First-principles data

| Compound | Symmetry | Case | Theory | Remark | E_f [eV] |
|---|---|---|---|---|---|
| TaNbS2Te2 | No. 187 | neutral tellurium-on-niobium antisite (Te_Nb), relative to the pure elements, supercell of 24 atoms | PBE+D3(BJ) | - | 4.48 |
| NbPt2Si3 | Pmc21 | neutral Pt vacancy (10-fold site), 24-atom cell, from the pure elements | LDA | doubtful: it includes the strain energy of another functional's geometry | 2.77 |
| PdTeSe | No. 156 | neutral missing palladium atom (v_Pd), relative to the pure elements, supercell of 27 atoms | PBE | - | 1.34 |
| L12 TiPd3 | Pm-3m | neutral O interstitial, 32-atom cell, Ti-rich | SevenNet-0 (machine-learned potential) | - | -0.55 |
| Mg3Zn2O5 | R-3m | neutral Zn vacancy, 40-atom cell, from the pure elements | PBEsol | - | 5.40 |
| Co3NiSi4 | No. 146 | neutral missing nickel atom (v_Ni), relative to the pure elements, supercell of 32 atoms | RPBE | doubtful: it includes the strain energy of another functional's geometry | 1.02 |
| CdInAlO4 | R3m | neutral In-on-Cd antisite, 28-atom cell, from the pure elements | MS2 | doubtful: it includes the strain energy of another functional's geometry | -0.65 |
| Ti2MoWH2 | Cm | neutral B interstitial, 24-atom cell, from the pure elements | PBEsol | - | 0.55 |
| WMoS3Se | No. 156 | neutral missing sulfur atom (v_S) (site 2 of 3), relative to the pure elements, supercell of 24 atoms | PET-OMAD-S+D3(BJ) (machine-learned potential) | - | 3.64 |
| SiGe | No. 44 | neutral missing germanium atom (v_Ge) (site 2 of 5), 30-atom supercell, Si-rich conditions | PBEsol | - | 2.85 |
| Si2GeSn | No. 156 | neutral silicon-on-tin antisite (Si_Sn), relative to the pure elements, supercell of 36 atoms | PET-OMat-S (machine-learned potential) | - | -0.33 |
| Cr3Si-type trimolybdenum silicide | - | neutral missing silicon atom (v_Si), 32-atom supercell, Si-rich conditions | PET-MAD-S 1.6 (machine-learned potential) | - | 4.04 |